First-principles data

We ran rSCAN on CdScLaHg (F-43m) and found that its density of states within about 0.2 eV of the Fermi level is 1.221 states/eV per atom and its mean Fermi velocity is 2.524 10⁵ m/s.
When PtSnS2Te2 (P3m1) is calculated with HSE06 hybrid DFT, the density of states within about 0.2 eV of the Fermi level is 0.248 states/eV per atom.
We ran optB86b-vdW+SOC on gamma′-Ni4N (biaxially strained by -1.6% in the (001) plane) and found that its density of states within about 0.2 eV of the Fermi level is 1.575 states/eV per atom, its largest spin moment on one atom is 0.599 μB and its largest orbital moment on one atom, in size is 0.087 μB.
When Ta8Ir (I4/mmm) (on the lattice of V8Ir) is calculated with optB88-vdW, the density of states within about 0.2 eV of the Fermi level is 0.505 states/eV per atom.
We ran DFT (PBEsol) on WFr2OCl5 (I4mm) (under 4 GPa) and found that its density of states within about 0.2 eV of the Fermi level is 0.365 states/eV per atom.
When Sn5Mg (P-62m) (+1.5% uniaxial deformation along [0001]) is calculated with DFT (PBEsol), the density of states within about 0.2 eV of the Fermi level is 0.500 states/eV per atom and the uniaxial stress, positive in tension is 1.047 GPa.
We ran DFT-LDA on Al2In3N3As2 (R3m) (under 1.5 GPa) and found that its density of states within about 0.2 eV of the Fermi level is 0.181 states/eV per atom.
We ran LDA+U+SOC on InTiSc2O (P4/mmm) (constrained to the Sc2TiAlO lattice) and found that its density of states within about 0.2 eV of the Fermi level is 0.619 states/eV per atom, its largest spin moment on one atom is 0.698 μB and its largest orbital moment on one atom, in size is 0.031 μB.
When NiPtMo2 (Pmmm) is calculated with DFT-LDA, the density of states within about 0.2 eV of the Fermi level is 0.796 states/eV per atom, the mean Fermi velocity is 3.726 10⁵ m/s, the shear modulus (Hill average) is 122.2 GPa, the Young's modulus (Hill average) is 322.1 GPa, the Poisson's ratio (Hill average) is 0.318 and the longitudinal speed of sound in a polycrystal is 5.793 km/s.
When Ga2Rh3Y (P6/mmm) is calculated with LDA (VWN) (remark: doubtful), the density of states within about 0.2 eV of the Fermi level is 0.570 states/eV per atom.
We ran AM05 on GaZn2Ti3 (P4/mmm) and found that its density of states within about 0.2 eV of the Fermi level is 0.946 states/eV per atom.
We ran LDA (VWN) on Cu3O (P-31m) (under 3 GPa) and found that its density of states within about 0.2 eV of the Fermi level is 0.228 states/eV per atom.